Calculated properties

Task: estimate the r²SCAN+rVV10//rev-vdW-DF2 result for CHC(CF2)O on Cu(111) (remark: the same calculation in rev-vdW-DF2 missed its lab check).
Answer: formation energy with CH4(g), H2O(g), HF(g) and H2(g) as reference species 6.86 eV

Q: What does PBE0-D3(BJ)/SMD//B3LYP-D4 with 12 explicit outer waters give for the ligand-exchange equilibrium [Co(C2H7NO)(H2O)4]²⁺ + C2H7NO ⇌ [Co(C2H7NO)2(H2O)2]²⁺ + 2 H2O in water (ligand, in any protonation state: ethanolamine) (remark: the same calculation in ωB97M-V/SMD missed its lab check; the method's mean absolute error on like measurements is 2.2 log units)?
A: The decadic logarithm of the complexation constant at 25 °C is 6.1.

Q: What does r²SCAN on r²SCAN+rVV10 geometries give for a surface Si atom (bonded to 4 N, and to Zn of the adsorbate; 1.8 Å below the adsorbate-free surface's top heavy atom) beside reacted ZnEt2 (split into C2H5Zn (on N and Si) and C2H5 (on Si)) on bare β-Si3N4(0001) (coverage 0.67 per nm²) (remark: the surface is metastable, as it has a lower form; other products may be lower)?
A: The net Bader charge of the silicon atom in the ground state is 3.07 e and the net Bader charge of the core-ionized silicon atom, core-hole charge included is 3.01 e.

Q: What does transition-state theory on RPBE//r²SCAN+rVV10 give for the etch step (*O)3Si(OH) + HF(g) → (*O)2SiF(OH) + *OH (HF breaking the Si-O back bond, with a neighbouring group of the surface as the proton's relay) on α-cristobalite SiO2(101) with 4.9 Q3 silanols per nm² (periodic surface cell, 1.63 nm² in area) (remark: r2SCAN+rVV10 missed its lab check on barriers; a lower path may exist)?
A: The log10 of the pseudo-first-order rate constant in s⁻¹ per free site, from the gas at 1 Torr and 25 °C is -32.6, the log10 of the pseudo-first-order rate constant in s⁻¹ per free site, from the gas at 1 Torr and 250 °C is -17.9, the log10 of the pseudo-first-order rate constant in s⁻¹ per free site, from the gas at 1 Torr and 600 °C is -10.0, the log10 of the kinetic constant in s⁻¹ for the adsorbed molecule passing over the barrier at 25 °C is -28.4, the log10 of the kinetic constant in s⁻¹ for the adsorbed molecule passing over the barrier at 250 °C is -11.0 and the log10 of the kinetic constant in s⁻¹ for the adsorbed molecule passing over the barrier at 600 °C is -1.9.